First-principles data

Within harmonic transition-state theory on RPBE//rev-vdW-DF2, the reaction Ta(CH3)Cl2* → Ta(CH3)Cl* + Cl* on Si-terminated TaSi2(10-12) is found to have a log10(k_rev/s⁻¹) at 300 °C, per site at unit coverages of 8.6.
The reaction Mo(cht)(CO)3 → C10H7MoO3* + H* (by C-H scission; Mo(cht)(CO)3 = tricarbonyl(cycloheptatriene)molybdenum) at a full inhibitor layer of (dimethylamino)trimethylsilane (bound by SiMe3(NMe2) → SiC5H14N* + ½ H2; 2.0 per nm²), less one molecule per cell, on bare W(110) (1.48 nm² cell) was studied in optB88-vdW//r2SCAN+rVV10 (remark: not checked against measurements; an unconfirmed saddle; other bonds change too), where its TS energy relative to separated reactants equals -4.21 eV, its surface reaction barrier starting from the adsorbed state equals 0.88 eV and its E_TS(inhibited) − E_TS(uninhibited), each at its best site equals 0.50 eV.
Within RPBE ΔSCF on r2SCAN+rVV10 geometries, a surface Ru atom (bonded to 6 Al and 4 Ru, and to 2 Cl of the adsorbate; 0.1 Å above the adsorbate-free surface's top heavy atom) beside reacted PCl3 (split into P (on Al and Ru) and 3 × Cl (on Al and Ru)) on clean RuAl(110) slab (θ = 1.00 nm⁻²) (remark: its lab check passed, but had no case like this; other products may be lower) is found to have a ruthenium 3d5/2 core-electron binding energy shift (ΔCEBE) from the same level in the substrate of 0.06 eV.
one Sn adatom on free-standing 1L 1H-MoS₂ with one substitutional Nb (Nb_Mo) was studied in rev-vdW-DF2 on r2SCAN+rVV10 geometries (remark: not checked against measurements), where its penetration barrier through the sheet from the landing site equals 6.75 eV.
SiMe4 adsorbed on a free monolayer of MoS2, with one top S in 16 missing (molecular adsorption, coverage 0.72 nm⁻²) was studied in r2SCAN+rVV10, where its d_min(H_ads···Mo_surf), nonbonded equals 3.45 Å.
Al(C₂H₅)₃I* → Al(C₂H₅)₂I* + C₂H₅* on the Al-terminated γ-TiAl (110) surface was studied in harmonic transition-state theory on rev-vdW-DF2 (remark: this method missed its lab check on barriers), where its log₁₀ of the forward rate constant k_f (s⁻¹) at 200 °C equals 7.2, its log₁₀ of the forward rate constant k_f (s⁻¹) at 300 °C equals 8.1, its log₁₀ of the forward rate constant k_f (s⁻¹) at 400 °C equals 8.8 and its log10(k_rev/s⁻¹) at 300 °C, per site at unit coverages equals 5.0.
Within r2SCAN+rVV10//rev-vdW-DF2, the bond scission of adsorbed CH₂OH that gives CH₂* and OH* on Si-terminated MoSi₂(112) with the tetragonal crystal structure (remark: the same calculation in rev-vdW-DF2 missed its lab check) is found to have an activation energy from the adsorbed reactant of 0.91 eV.
Within r2SCAN + one-dimensional multiphonon theory with HSE06 coupling, the V_O–Hᵢ center in β-Ga₂O₃ (C2/m, No. 12) (O site with Ga coordination number 3 and average bond distance 1.91 Å, supercell moment 0 μB for charge +3, 1 μB for charge +2, metastable atomic arrangement for charge +3) (remark: it has rearranged away from the named sites; one charge is never the lowest (negative U); the pair isn't bound at some charges; one vibration describes it poorly; from an extrapolated curve; near or past the s-wave limit, so it only shows fast capture; such values missed their lab check badly, and real capture can be far faster) is found to have an electron capture cross-section σ_n at 300 K via direct multiphonon emission, defect charge q = +3 before capture of 1.4e-11 cm².
Within r2SCAN meta-GGA, wurtzite Al0.67Sc0.33N with B on 16.7% of the cation sites ((0001) film at 0% biaxial strain, one quasi-random Al24Sc16B8N48 cell, uniform polarization reversal through the layered hexagonal structure) is found to have a spontaneous polarization P_s (half the switched charge along c) of 103.0 μC/cm².
Within a collision-limit estimate on r2SCAN-D4//PBE0-D3(BJ), the gas-phase reaction NbOBr3 → NbOBr2 + Br (remark: not checked against measurements) is found to have a log10 of an upper bound on the high-pressure rate constant in s⁻¹ at 200 °C of -24.7, a log10 of an upper bound on the high-pressure rate constant in s⁻¹ at 300 °C of -17.4 and a log10 of an upper bound on the high-pressure rate constant in s⁻¹ at 400 °C of -12.2.
Within rev-vdW-DF2, the reaction cyclo[CH(Si)CHCHCHCH]* → (Cp)* + Si* on Si-terminated Mo3Si(110) (remark: this method missed its lab check) is found to have an activation energy from the adsorbed reactant of 0.22 eV.
Within B2GP-PLYP-D3(BJ)//ωB97X-D3(BJ), gaseous TiCpMe (name: (cyclopentadienyl)(methyl)titanium) (remark: not checked against measurements; a ground state's spin is unsure; more diffuse functions might bind the anion more) is found to have an EA_ad of 0.21 eV and an E(neutral) − E(anion) at the anion's equilibrium geometry of 0.20 eV.
Within rev-vdW-DF2, the band of the antisymmetric N-H stretch of hydrogen-bonded NH2 bonded to Si (the higher in wavenumber of 2 such; one mode per cell) at the reacting site after the step N-MoF5* + NH3 → N-MoF4(NH2)* + HF (earlier: MoF6 binds at N-H and loses F as HF; one surface proton had also moved) on β-Si3N4(0001) with 6.0 NH2 and 6.0 NH per nm² (1.5 nm² cell) (remark: not checked against measurements; the product may have lower forms) is found to have an infrared band strength per cell for out-of-plane polarisation of 3.7 km/mol.
Within r2SCAN on r2SCAN+rVV10 geometries, an N atom (bonded to 2 C and Si) of intact adsorbed SiH3(NiPr2) on clean MgO(100) slab (θ = 0.71 nm⁻²) is found to have a N Bader charge (ground state) of -1.50 e, a Bader charge of N with the core hole (hole charge included) of -1.32 e and a Bader electrons gained by the adsorbate upon core-hole creation (overestimates the charge transfer) of 0.14.
Within r2SCAN meta-GGA, the Znᵢ defect in TiSi₂ (Fddd, No. 70) (remark: not checked against measurements) is found to have a solution energy of Zn relative to bulk Zn of 2.70 eV.
An O atom (bonded to 3 In and 1 Zn; 3.06 Å from the defect) at an O vacancy (charge 0; the missing O was bonded to 2 In and 1 Ga; nearest metals Ga at 1.6 Å, In at 1.9 Å, In at 2.6 Å, In at 3.5 Å and In at 3.7 Å) in non-crystalline In–Ga–Zn oxide with [In]:[Ga]:[Zn] = 3:1:1 was studied in LAK on r2SCAN geometries (remark: such values missed their lab check; a learned potential made the glass; it may ionize in a larger cell), where its electric quadrupole coupling constant C_Q of the O-17 nucleus equals 3.11 MHz.
Intact adsorbed EtSH on bare, unpassivated amorphous InGaZnO₄ (θ = 0.86 nm⁻²) was studied in r2SCAN on r2SCAN+rVV10 geometries (remark: one small patch, and a learned potential made the glass; at best metastable, as a reacted form is lower), where its vacuum level with the adsorbate relative to that of the adsorbate-free surface equals -0.55 eV.
The Ru_Al + N_i defect complex in Al (Fm3̄m, No. 225) (separated by 4.29 Å, 1 host atom adjacent to both, 4 Al around N, 108-site supercell) was studied in r2SCAN meta-GGA, where its d_min(N-Al) equals 1.85 Å.
Within r2SCAN+rVV10//rev-vdW-DF2, Ta(HBr)(NH)Br₂(ads) on nitrogen-terminated ε-TaN(101̄1) (remark: the same calculation in rev-vdW-DF2 missed its lab check; some starts fell apart, so it may be short-lived) is found to have an E_f (vs. Ta(s), HBr(g), NH₃(g), H₂(g)) of -6.55 eV.
Co on Zr's site in monoclinic ZrO2 (P21/c) was studied in DD-RSH-CAM, where its nearest-neighbor Co-O distance (charge state -1) equals 1.87 Å, its Co displacement from the ideal lattice site, charge state -1 equals 0.22 Å, its nearest-neighbor Co-O distance (charge state -2) equals 2.07 Å and its Co displacement from the ideal lattice site, charge state -2 equals 0.09 Å.
A surface O atom (bonded to 2 Si; 2.8 Å below the surface's top heavy atom; one of 14 alike) of am-SiO₂ with a surface OH concentration of 4.1 per nm² was studied in r2SCAN+rVV10 (remark: one small patch, and a learned potential made the glass; the surface is metastable, as it has a lower form), where its O–Si bond length equals 1.61 Å.
vanadium on Mo's site in free-standing monolayer 2H-MoSe₂ was studied in r2SCAN+rVV10 (remark: not checked against measurements), where its ΔH_f of the neutral defect from bcc V and bcc Mo equals 0.16 eV.
the isolated neutral O–W diatomic system (lowest electronic state found, classical scattering, repulsive part of the potential, vs. center-of-mass energy) was studied in scalar-relativistic r2SCAN (remark: not checked against measurements), where its σ_MT(E = 100 eV) equals 2.72 Å², its σ_MT(E = 300 eV) equals 1.72 Å², its σ_MT(E = 1000 eV) equals 0.914 Å² and its σ_MT(E = 3000 eV) equals 0.445 Å².
Within ωB97X-D3(BJ), gaseous HfI(NMe2)2 (name: bis(dimethylamido)iodohafnium) is found to have a Hirshfeld charge of the hafnium atom of 0.48 e, a Hirshfeld charge of the iodine atom of -0.23 e, a q_Hirshfeld per NMe2 ligand of -0.12 e, a Hirshfeld spin on Hf of 0.93, a Hirshfeld spin on I of 0.03 and a spin population per NMe2 group (Hirshfeld) of 0.02.